## Fe2VAl (space group Fm-3m)
PBEsol, quasi-harmonic to first order results
mean linear thermal expansion from 300 to 1000 K by PBEsol: 8.3 10⁻⁶/K
mean linear thermal expansion at 300 K by PBEsol: 7.4 10⁻⁶/K
mean Grüneisen parameter at 300 K by PBEsol: 1.64

## cubic titanium trialuminide
PBEsol, quasi-harmonic to first order results
mean linear thermal expansion from 300 to 1000 K by PBEsol: 13.3 10⁻⁶/K
mean linear thermal expansion at 300 K by PBEsol: 12.0 10⁻⁶/K
mean Grüneisen parameter at 300 K by PBEsol: 1.64
experiment: TiAl3 (I4/mmm): linear thermal expansion coefficient = 14 10⁻⁶/K